Computed values

Q: What does HISS+SOC give for AlCdInTe₄ [I4̄, no. 82]?
A: The bulk modulus is 28 GPa.